Simulation summary

r²SCAN+rVV10 predicts that rubidium copper palladium sulfide (Rb₈Cu₃Pd₉S₁₆) [Cm, #8] has a ρ of 4.54 g cm⁻³ and a crystal binding energy relative to isolated atoms of 3.80 eV atom⁻¹.